Compound, Case, Theory, Result
first transition state in the aqueous cleavage of the Si-P bond of SiH2(OH)-PH2 (a cluster model of phosphorus-doped silicon) by OH⁻, "3 further explicit waters, etchant at 1 mol/L, associative path; at this point: Si-O forms", ωB97M-V/SMD//B3LYP-D4, bond order (Wiberg) of the Si–P linkage to the departing fragment 0.94; IAO charge on the central Si atom 1.01 e; net atomic charge of the leaving P from IAO population analysis -0.19 e; Wiberg bond order of the Si–O bond being formed 0.08
first transition state in the aqueous cleavage of the Si-P bond of SiH2(OH)-PH2 (a cluster model of phosphorus-doped silicon) by F⁻, "3 further explicit waters, etchant at 1 mol/L, associative path; at this point: Si-F forms", ωB97M-V/SMD//B3LYP-D4, bond order (Wiberg) of the Si–P linkage to the departing fragment 0.93; IAO charge on the central Si atom 1.03 e; net atomic charge of the leaving P from IAO population analysis -0.20 e; Wiberg bond order of the Si–F bond being formed 0.18
second intermediate in the aqueous oxidation of the Si-P bond of SiH2(OH)-PH2 (a cluster model of phosphorus-doped silicon) by H2O2, "3 further explicit waters, etchant at 1 mol/L, multistep oxidation; at this point: adduct", ωB97M-V/SMD//B3LYP-D4, bond order (Wiberg) of the Si–P linkage to the departing fragment 0.93; IAO charge on the central Si atom 0.98 e; net atomic charge of the leaving P from IAO population analysis -0.19 e
third transition state in the aqueous oxidation of the Si-P bond of SiH2(OH)-PH2 (a cluster model of phosphorus-doped silicon) by H2O2, "3 further explicit waters, etchant at 1 mol/L, multistep oxidation; at this point: P-O forms, Si-P breaks, O-O breaks and 2 H transfers", ωB97M-V/SMD//B3LYP-D4, bond order (Wiberg) of the Si–P linkage to the departing fragment 0.68; IAO charge on the central Si atom 1.10 e; net atomic charge of the leaving P from IAO population analysis -0.21 e
second transition state in the aqueous cleavage of the Si-P bond of SiH2(OH)-PH2 (a cluster model of phosphorus-doped silicon) by HF2⁻, "3 further explicit waters, etchant at 1 mol/L, associative path; at this point: Si-P breaks and H transfer", ωB97M-V/SMD//B3LYP-D4, bond order (Wiberg) of the Si–P linkage to the departing fragment 0.53; IAO charge on the central Si atom 1.25 e; net atomic charge of the leaving P from IAO population analysis -0.20 e